Calculated properties

* V_O–2H complex in amorphous InGaZnO4 (quench rate 3 K/ps), mean over sites: DD-PBE0 + transition-state theory with r2SCAN prefactors (remark: a learned potential made the glass; not checked against measurements; in r2SCAN it would probably ionise first at some sites) log₁₀ Γ (Γ in s⁻¹), minimum-barrier H hop between metal sites, charge 0, T = 100 °C 3.5